## GaPdTm (Pnma)
r2SCAN meta-GGA results
mean net atomic charge of Tm from Bader analysis: 1.62 e
mean net atomic charge of Pd from Bader analysis: -1.37 e
mean net atomic charge of Ga from Bader analysis: -0.25 e

## Au2Cu5Pd (I4/mmm)
r2SCAN meta-GGA results
Pd-4d N(EF) per eV per Pd atom: 0.20
Cu-3d N(EF) per eV per Cu atom: 0.10
Au-5d N(EF) per eV per Au atom: 0.077

## CuIr8 (I4/mmm)
r2SCAN meta-GGA results
shear modulus of elasticity: 181 GPa
elastic modulus: 462 GPa
Poisson's ratio: 0.28
mass per unit volume: 21.1 g/cm^3
B: 342 GPa
A^U: 0.12

## AgNb3VS8 (R3m)
HSE06 hybrid DFT results
computed E_gap: 0.00 eV

## NiZr3Hf3Sb2 (P-62m)
r2SCAN meta-GGA results
elastic constant C11: 230 GPa
elastic constant C12: 84.4 GPa
elastic constant C13: 82.5 GPa
elastic constant C33: 193 GPa
elastic constant C44: 91.9 GPa

## Ni6SiTe2 (I4mm)
r2SCAN meta-GGA results
B: 121 GPa

## ZrPd4Pt3 (Immm)
r2SCAN meta-GGA results
resistivity × MFP, worst axis: 19.7 ×10⁻¹⁶ Ω m²

## NbTl2I4Br2 (C2/m)
r2SCAN+rVV10 results
conduction-band density-of-states effective mass: 2.2 m₀
NC (300 K): 8e+19 cm^-3
energy separation to the next conduction band of the same spin: 0.03 eV
effective mass of holes: 2.6 m₀
m*_DOS,h: 2.9 m₀
effective valence band density of states (300 K): 1.2e+20 cm^-3

## KCo5S8 (C2/m)
r2SCAN meta-GGA results
E_f: -0.60 eV/atom

## U2EuCaO8 (R-3m)
r2SCAN meta-GGA results
net magnetization: 0.58 μB per atom

## Ga8Ag3Ca3 (Immm)
r2SCAN meta-GGA results
real part ε1 of the complex permittivity for 633 nm light: -3.1
imaginary part of the dielectric function at 633 nm: 31

## Ge2SiSe4 (P21/c)
HSE06 hybrid DFT results
computed minimum direct energy gap: 2.05 eV
computed band gap with SOC: 2.03 eV